First-principles data

At the DFT-HSE06 level, CsScS2 in P63/mmc shows a wavenumber of the lowest-lying optical phonon at the Brillouin zone centre (negative if imaginary) of 47.78 1/cm. At the DFT-PBEsol level, LiBGeO4 in No. 82 ((110) biaxial strain, ε∥ = +1%, ε⊥ = 0) shows a wavenumber of the lowest-lying optical phonon at the Brillouin zone centre (negative if imaginary) of 226.4 1/cm, an orientationally averaged electronic relative permittivity εr,∞ of 3.038 and a polarization-averaged long-wavelength refractive index of 1.743. Experiment gives unstrained LiBGeO4 (I-4) a refractive index of 1.6857 (at 589 nm, middle principal value). According to DFT-PBEsol, YAl2 in Fd-3m has a wavenumber of the lowest-lying optical phonon at the Brillouin zone centre (negative if imaginary) of 159.2 1/cm. According to DFT-r2SCAN, ScNi2 in No. 227 has a wavenumber of the lowest-lying optical phonon at the Brillouin zone centre (negative if imaginary) of 121.7 1/cm. According to GFN1-xTB (tight binding), Pb4ZnSe4Te in No. 156 has a wavenumber of the lowest-lying optical phonon at the Brillouin zone centre (negative if imaginary) of 24.59 1/cm. At the PET-OMat-S (machine-learned potential) level, SnSi4C5 in R3m shows a wavenumber of the lowest-lying optical phonon at the Brillouin zone centre (negative if imaginary) of 106.6 1/cm. At the SevenNet-l3i5 (machine-learned potential) level, CsSrCaO6Br in No. 146 shows a wavenumber of the lowest-lying optical phonon at the Brillouin zone centre (negative if imaginary) of 61.75 1/cm. At the DFT-PBEsol level, Al3MoC4 in No. 166 shows a wavenumber of the lowest-lying optical phonon at the Brillouin zone centre (negative if imaginary) of 103.7 1/cm. According to HSE06+D3, CS2 in Pnma (at 1.5 GPa) has a wavenumber of the lowest-lying optical phonon at the Brillouin zone centre (negative if imaginary) of 30.38 1/cm. At the PET-OMat-S (machine-learned potential) level, Ag5Ni4 in No. 139 shows a wavenumber of the lowest-lying optical phonon at the Brillouin zone centre (negative if imaginary) of 46.15 1/cm. According to MACE-MPA-0 (machine-learned potential), CoPtGeSi3 in No. 160 has a wavenumber of the lowest-lying optical phonon at the Brillouin zone centre (negative if imaginary) of 78.50 1/cm. According to MACE-MPA-0 (machine-learned potential), SbGaO3 in No. 160 has a wavenumber of the lowest-lying optical phonon at the Brillouin zone centre (negative if imaginary) of 167.0 1/cm. At the DFT-PBEsol level, Co2TiSi2 in No. 139 shows a wavenumber of the lowest-lying optical phonon at the Brillouin zone centre (negative if imaginary) of 175.6 1/cm. According to DFT-PBEsol, NaLi2YP2 in P-3m1 has a wavenumber of the lowest-lying optical phonon at the Brillouin zone centre (negative if imaginary) of 139.8 1/cm. At the DFT (LDA) level, GeC in No. 194 (-3.6% axial strain in the [0001] direction) shows a wavenumber of the lowest-lying optical phonon at the Brillouin zone centre (negative if imaginary) of 28.58 1/cm. According to CHGNet 0.3.0 (machine-learned potential), Ba2La2ZnW2O12 in No. 148 has a wavenumber of the lowest-lying optical phonon at the Brillouin zone centre (negative if imaginary) of 60.14 1/cm. According to SevenNet-l3i5 (machine-learned potential), Sn4FeAl2O in No. 164 has a wavenumber of the lowest-lying optical phonon at the Brillouin zone centre (negative if imaginary) of -312.4 1/cm. At the DFT-PBEsol level, KTlO in No. 12 shows a wavenumber of the lowest-lying optical phonon at the Brillouin zone centre (negative if imaginary) of 51.03 1/cm, an orientationally averaged electronic relative permittivity εr,∞ of 5.186 and a polarization-averaged long-wavelength refractive index of 2.277. According to PET-OMat-S (machine-learned potential), Mo5Ag3 in No. 12 has a wavenumber of the lowest-lying optical phonon at the Brillouin zone centre (negative if imaginary) of 29.16 1/cm. According to rev-vdW-DF2, Ba2TlPCl2 in P-6m2 (-0.75% uniaxial strain along [1-100]) has a wavenumber of the lowest-lying optical phonon at the Brillouin zone centre (negative if imaginary) of 24.24 1/cm. According to PET-OMAD-S (machine-learned potential), BaIn6Sn2 in P4/mmm (remark: doubtful: it relaxed to a cell whose proportions differ from the given one's by over 8%) has a wavenumber of the lowest-lying optical phonon at the Brillouin zone centre (negative if imaginary) of 23.13 1/cm. According to MACE-MPA-0 (machine-learned potential), RuPd4PtSi3 in No. 38 has a wavenumber of the lowest-lying optical phonon at the Brillouin zone centre (negative if imaginary) of 52.30 1/cm. According to DFT-r2SCAN, PuAl2 in P6/mmm (remark: not the ground state; doubtful: it relaxed to a cell whose proportions differ from the given one's by over 8%) has a wavenumber of the lowest-lying optical phonon at the Brillouin zone centre (negative if imaginary) of 175.5 1/cm. At the SevenNet-l3i5 (machine-learned potential) level, Mg6SnSiO2 in P4/mmm shows a wavenumber of the lowest-lying optical phonon at the Brillouin zone centre (negative if imaginary) of 86.88 1/cm. At the MACE-MPA-0 (machine-learned potential) level, CuAgSb2O4 in No. 1 shows a wavenumber of the lowest-lying optical phonon at the Brillouin zone centre (negative if imaginary) of 41.15 1/cm. At the MACE-MPA-0 (machine-learned potential) level, Ga7P4As3 in No. 160 shows a wavenumber of the lowest-lying optical phonon at the Brillouin zone centre (negative if imaginary) of 37.94 1/cm. According to vdW-DF2, RhTeBr in P3m1 has a wavenumber of the lowest-lying optical phonon at the Brillouin zone centre (negative if imaginary) of 92.64 1/cm. At the DFT-r2SCAN level, AlB2-type TaB2 (+1.2% axial strain in the [11-20] direction) shows a wavenumber of the lowest-lying optical phonon at the Brillouin zone centre (negative if imaginary) of 387.8 1/cm. At the PET-MAD-S 1.6 (machine-learned potential) level, La3Sc3P2As3Sb in No. 8 shows a wavenumber of the lowest-lying optical phonon at the Brillouin zone centre (negative if imaginary) of 59.89 1/cm. According to DFT-PBEsol, ordered Cd0.5Hg0.5Se0.5Te0.5 in No. 25 has a wavenumber of the lowest-lying optical phonon at the Brillouin zone centre (negative if imaginary) of 24.51 1/cm. At the GFN1-xTB (tight binding) level, Ga2AlP2As in No. 139 shows a wavenumber of the lowest-lying optical phonon at the Brillouin zone centre (negative if imaginary) of 59.98 1/cm. According to DFT-PBEsol, InGa5N3As3 in No. 25 has a wavenumber of the lowest-lying optical phonon at the Brillouin zone centre (negative if imaginary) of 61.31 1/cm.